According to a collision-limit estimate on CCSD(T)//PBE0-D3(BJ), the gas-phase reaction TaCl3(OiPr)2 → TaCl3(OiPr) + OiPr (remark: not checked against measurements) has an upper bound on log10(k∞/s⁻¹) at 200 °C of -26.9, an upper bound on log10(k∞/s⁻¹) at 300 °C of -18.6 and an upper bound on log10(k∞/s⁻¹) at 400 °C of -12.8.
At the a collision-limit estimate on PBE0-D3(BJ) level, the gas-phase reaction Al(OEt)3 → Al(OEt)2 + OEt (remark: not checked against measurements) shows an upper bound on log10(k∞/s⁻¹) at 200 °C of -28.5, an upper bound on log10(k∞/s⁻¹) at 300 °C of -19.8 and an upper bound on log10(k∞/s⁻¹) at 400 °C of -13.7.
According to a collision-limit estimate on ωB97M(2)//PBE0-D3(BJ), the gas-phase reaction Be(NMe2)2 → Be(NMe2) + NMe2 (remark: not checked against measurements) has an upper bound on log10(k∞/s⁻¹) at 200 °C of -26.9, an upper bound on log10(k∞/s⁻¹) at 300 °C of -18.8 and an upper bound on log10(k∞/s⁻¹) at 400 °C of -13.0.
According to a collision-limit estimate on CCSD(T)//PBE0-D3(BJ), the gas-phase reaction Co(MeCp)(C2H4)2 → Co(C2H4)2 + MeCp (remark: not checked against measurements; a large T1 diagnostic; the program warned about an electronic state) has an upper bound on log10(k∞/s⁻¹) at 200 °C of -16.7, an upper bound on log10(k∞/s⁻¹) at 300 °C of -10.1 and an upper bound on log10(k∞/s⁻¹) at 400 °C of -5.5.